{"compound": "ZrOsCoGa", "space_group": "F-43m", "system": "on the lattice of ZrFeCoGa", "method": "optPBE-vdW", "total magnetic moment per atom [μ_B/atom]": 0.00}
{"compound": "Co3PtFe2Re4", "space_group": "P4mm", "method": "vdW-DF-cx", "remark": "doubtful", "total magnetic moment per atom [μ_B/atom]": 0.24}
{"compound": "MoTi3Se6", "space_group": "R-3", "system": "at the lattice parameters of Zr3MoSe6", "method": "r²SCAN", "total magnetic moment per atom [μ_B/atom]": 0.40}
{"compound": "WVS2Se2", "space_group": "P-3m1", "method": "r2SCAN+D3(BJ)", "total magnetic moment per atom [μ_B/atom]": 0.16}
{"compound": "TlOsBr6", "space_group": "R-3m", "system": "at the lattice parameters of OsTlCl6", "method": "HLE17", "total magnetic moment per atom [μ_B/atom]": 0.00}
{"compound": "LuVBiO", "space_group": "Pmma", "method": "HSE06", "total magnetic moment per atom [μ_B/atom]": 0.00}
{"compound": "GaCoY3S7", "space_group": "P63", "system": "opposite spins on successive (0001) layers", "method": "PBEsol", "total magnetic moment per atom [μ_B/atom]": 0.08}
{"compound": "FeNbTa4", "space_group": "C2/m", "method": "HSE06", "total magnetic moment per atom [μ_B/atom]": 0.16}